First-principles data

formula  symmetry  method  E_form [eV atom⁻¹]
ZrTiTe4Br4  C2  rVV10  -0.96